Computed values

Crystal  Symmetry  Case  Method  Remark  Result
BaIn2Al2 (010)  Imm2  film thickness 7.1 Å  GGA-PBEsol  -  E_surf 0.74 J/m²
Bi2Sb2SeTe5  Cm  (010) surface, 6.4 Å film  GGA-PBEsol  -  calculated electronic band gap 0.18 eV
RhCuAl4  I422  (100) surface, 11.9 Å film  LDA  -  mean nearest-neighbour (NN) spacing 2.474 Å; distance between the top and bottom atomic planes of the slab 10.41 Å; minimum interatomic distance 2.431 Å
SnGeSeTe (010)  R3m  film thickness 4.2 Å  optB88-vdW  doubtful: it includes the strain energy of another functional's geometry  E_surf 0.34 J/m²